Ta2AuNiCu2In2 (#115) was studied in r2SCAN+rVV10, where its ΔH_f equals 0.07 eV atom⁻¹.
Within r2SCAN+SOC, W2AlC (#194) is found to have a D(E) averaged from about 0.2 eV below to about 0.2 eV above E_F of 0.658 states/eV per atom.
Within r2SCAN+rVV10, Ta4RuFe3 (#123) is found to have a ΔH_f of -0.15 eV atom⁻¹.
Nb2Ru5Ni (#47) was studied in PET-OMat-S (machine-learned potential) (remark: without LO-TO splitting), where its highest Γ-point phonon frequency equals 212 cm-1.
Within DFT (LDA), HfV3O8 (#12) (remark: doubtful: it includes the strain energy of another functional's geometry) is found to have a ΔH_f of -2.90 eV atom⁻¹.
VMo2Si3C6 (#156) was studied in mBEEF, where its D(E) averaged from about 0.4 eV below to about 0.4 eV above E_F equals 0.298 states/eV per atom.
Within DFT-r2SCAN, ScBiGa2O6 (#147) is found to have a ΔH_f of -2.31 eV atom⁻¹.
Within EAM (force field), Co3Ni3Cu (#8) is found to have a K_0 of 172 GPa.
Zr5In3 (Cmmm) was studied in PET-OMAD-S (machine-learned potential), where its lowest ω_opt(Γ) (< 0 if imaginary) equals 88.67 cm-1.
Nb5MoCo4 (#123) ((001) biaxial strain, ε = -1.5%) was studied in DFT-r2SCAN, where its lattice strain Δd/d_0 of the (001) planes equals 1.433 %.
Within DFT-PBEsol, InGeSb (#186) is found to have a volume of 25.6 Å^3/atom.
Mg2Al2S2Se3 (#164) was studied in HSE06+D3(BJ), where its computed smallest direct gap equals 2.492 eV and its harmonic average of the effective mass of holes over crystal directions equals 0.545 m₀.
CoTiCl6 (#148) was studied in DFT-r2SCAN, where its onset of the high-absorption region (α ≥ 10/μm) equals 2.023 eV, its reflectance R at λ = 589 nm equals 27.99 %, its n at 589 nm equals 3.104, its n at 193 nm equals 1.567 and its k at 193 nm equals 0.513.
Within EAM (force field), CuAg7 (#225) ((100) biaxial strain, ε = -1%) is found to have a volume of 16.3 Å^3/atom.
C14H12F4Br2N2 (#14) was studied in r2SCAN+D4, where its computed E_gap equals 3.76 eV.
Sn5Si3Ge2 (#8) was studied in HSE03, where its computed E_gap equals 0.00 eV.